HSE06 on r2SCAN geometries predicts that W_Zn-doped MgZnO2 (Pmc21) at 12.5% site fraction, 2.6×10²¹ W/cm³ (ordered alloy, periodic neutral dopants, undoped r2SCAN lattice, site symmetry m, no SOC) (remark: not checked against measurements; the host is distorted throughout the cell; another form is close in energy, and other methods may prefer it) has a magnetic moment per dopant of 2 μB, a magnetic moment on W of 1.51 μB and a magnetic moment on W's neighbors of 0.10 μB.
r2SCAN+rVV10 gives the band of the N-C stretch of CH3 bonded to N (mixed with the N-C stretch of CH2 bonded to N and Ru; one mode per cell) at the reacting site after the step NMe2* → MeN=CH2* + H* (earlier: NMe2 is adsorbed alone) on uncovered (0001) face of ruthenium (lateral cell size 1.0 nm²) (remark: not checked against measurements; the product may have lower forms) an infrared intensity (per cell, field normal to the surface) of 5.6 km/mol.
RPBE gives a 2-atom Mn cluster on bare CoSi2(111), ending in a Si-Co-Si trilayer (lowest-energy isomer identified, without surface reaction) (remark: the same calculation in r2SCAN+rVV10 missed its lab check) a binding energy per atom against isolated adatoms (positive if bound) of -0.66 eV, an energy to detach one atom as an isolated adatom of -1.32 eV and a binding energy per atom against free atoms (positive if bound) of 3.27 eV.
r2SCAN+rVV10 gives the band of the antisymmetric Si-C stretch of CH3 bonded to Si (mixed with the rock of CH3 bonded to Si; one mode per cell) at the reacting site after the step O-H* + SiMe2(NMe2)2 → O-SiMe2(NMe2)* + HNMe2 on hydroxylated α-Al2O3(0001) (15.3 bridging OH/nm²) (lateral cell size 1.4 nm²) (remark: not checked against measurements; the product may have lower forms) an infrared intensity (per cell, field normal to the surface) of 3.4 km/mol.
DFT (r2SCAN) predicts that the Si adatom on WSi2(103) (C11b, Si/W termination) (bulk-truncated surface) (remark: not checked against measurements; this ideal face wouldn't be stable in equilibrium; may not be converged with the cell's size) has an effective formation energy (against the bulk, stoichiometric crystal at 300 °C) of -0.38 eV.
optB88-vdW//rev-vdW-DF2 gives ScI2* → ScI* + I* on the Sc/Si-terminated ScSi(010) surface (lattice constants c < a < b) (remark: this method puts whole depositions too far uphill) a reaction energy (each species adsorbed separately) of 0.62 eV.
r2SCAN+rVV10 gives a Re monomer on Ta(110) (remark: this method missed its lab check on metal adatoms) an adsorption energy from the free atom (negative if bound) of -7.033 eV.
harmonic transition-state theory on rev-vdW-DF2 predicts that the reaction SiH2I2* → SiHI2* + H* on Si-terminated Mo3Si(110) precovered with 3.7 PF3 per nm² (1.35 nm² cell) (remark: this method missed its lab check on clean surfaces' barriers; the layer rearranges into a higher form than its reference, and a lower one may exist; the saddle is mainly another motion than the bond's breaking) has a log10 of the forward rate constant in s⁻¹ (200 °C) of 12.3, a log10 of the forward rate constant in s⁻¹ (300 °C) of 12.3, a log10 of the forward rate constant in s⁻¹ (400 °C) of 12.3 and a log10 of the reaction probability per collision from the gas (300 °C, if the layer doesn't block it) of 0.0.
HSE06 on r2SCAN geometries predicts that Ge-doped anatase TiO2 (I41/amd) with 6.25% of the Ti sites substituted (1.8×10²¹ cm⁻³) (periodic neutral impurities, r2SCAN lattice of the undoped host, spin-orbit coupling neglected) (remark: this method missed its lab check) has a computed change in the band gap on doping (between the host-like band edges) of 0.069 eV.
transition-state theory with Eckart tunneling on PW6B95-D3(BJ)//ωB97X-D3(BJ) gives the gas-phase ligand exchange SiH2ClCH3 + BH3 → SiH3Cl + BH2CH3 (remark: not checked against measurements) a log10 of the rate constant in cm³ molecule⁻¹ s⁻¹ (100 °C, high-pressure limit) of -20.3, a log10 of the rate constant in cm³ molecule⁻¹ s⁻¹ (200 °C, high-pressure limit) of -18.9, a log10 of the rate constant in cm³ molecule⁻¹ s⁻¹ (300 °C, high-pressure limit) of -18.1 and a log10 of the rate constant in cm³ molecule⁻¹ s⁻¹ (400 °C, high-pressure limit) of -17.4.
PBEsol (partly with r2SCAN force constants) + T-matrix and Boltzmann transport gives the point defect As(i) in GaN (q = +3, without phonon-carrier scattering, orientational average) (remark: the same calculation in r2SCAN missed its lab check on dopants that give free carriers; the defect's scattering is probably a little low; rough, as an atom is too loosely held to be harmonic) a lattice thermal conductivity at 300 K (1e17 defects/cm³) of 224 W/(m K), a lattice thermal conductivity at 300 K (1e18 defects/cm³) of 216 W/(m K), a lattice thermal conductivity at 300 K (1e19 defects/cm³) of 168 W/(m K) and a lattice thermal conductivity at 300 K (1e20 defects/cm³) of 70.0 W/(m K).
PBEsol ΔSCF on r2SCAN geometries predicts that a Ti atom (bonded to 2 O at 2.01 to 2.12 Å, 3 N at 2.07 to 2.16 Å and 1 Al at 2.88 Å; bonded to the added Al; in the electrode's outer plane that the polarization points towards) at Al on Zr's site (2.8 Å into the orthorhombic Hf0.5Zr0.5O2 from the electrode's outer plane that the polarization points towards) in a stack of orthorhombic Hf0.5Zr0.5O2 between TiN(111) electrodes (remark: atoms' shifts narrowly missed their lab check; one small model of the interface; the stack's own moments are left out) has a core-level Ti 2p3/2 binding energy (from the Fermi level, calibrated to one measured line) of 455.40 eV, a core-level Ti 2p binding-energy shift (relative to the mean line inside the electrode without the defect) of -0.17 eV, an initial-state part of the Ti 2p shift (relative to the mean line inside the electrode without the defect) of -0.14 eV and a final-state (screening) part of the Ti 2p shift (relative to the mean line inside the electrode without the defect) of -0.03 eV.
transition-state theory with Eckart tunneling on PW6B95-D3(BJ)//ωB97X-D3(BJ) gives the homogeneous gas-phase protolytic reaction between WCl5F and HF producing WCl4F2 and HCl (remark: the same calculation in ωB97M-V missed its lab check on rates) a log10 of the rate constant in cm³ molecule⁻¹ s⁻¹ (100 °C, high-pressure limit) of -24.4, a log10 of the rate constant in cm³ molecule⁻¹ s⁻¹ (200 °C, high-pressure limit) of -22.1, a log10 of the rate constant in cm³ molecule⁻¹ s⁻¹ (300 °C, high-pressure limit) of -20.5 and a log10 of the rate constant in cm³ molecule⁻¹ s⁻¹ (400 °C, high-pressure limit) of -19.4.
HSE06 on r2SCAN geometries predicts that an O atom (bonded to 4 In; 3.57 Å from the defect) at an O vacancy with one H 2.6 Å away (charge -1; as H on metal; the missing O was bonded to 3 In; the metals nearest to the vacant site are In at 1.9 Å, In at 2.2 Å, In at 2.3 Å, In at 2.9 Å and Zn at 3.2 Å) in amorphous In-Ga-Zn-O (In:Ga:Zn = 10:1:1) (remark: such values missed their lab check; a learned potential made the glass; it may ionize in a larger cell; metals trap two of the electrons, and in HSE06 such forms are almost never as stable as charge +1) has a quadrupole coupling C_Q of ¹⁷O of 1.27 MHz.
r2SCAN molecular dynamics predicts that the recoil ejection of AlBr2 from the surface of initially clean Al(111) with 10.9 Br atoms added per nm² (centre-of-mass kick of 1.834 eV on AlBr2 along the outward normal, anchored by 2 Al-Br bonds, Al 2.06 Å under the highest atom, 0.83 nm² cell, 0 K, one trajectory, fragment defined as the kicked atoms plus attached ligands, excluding any that came off) (remark: may be off, as the trajectory didn't conserve energy well) has a rise of the departing fragment (at 1441.51 fs) of 3.51 Å and a rise of the departing fragment (at 1558.38 fs) of 4.01 Å.
harmonic transition-state theory on RPBE//rev-vdW-DF2 predicts that the loss of one H atom from adsorbed H2O to the Hf/N-terminated HfN(100) surface, leaving OH* and H* has a log10 of the forward rate constant in s⁻¹ (200 °C) of 8.7, a log10 of the forward rate constant in s⁻¹ (300 °C) of 9.3, a log10 of the forward rate constant in s⁻¹ (400 °C) of 9.6, a log10 of the backward rate constant in s⁻¹ (300 °C, per site at unit coverages) of -5.2 and a log10 of the reaction probability per collision from the gas (300 °C) of -3.0.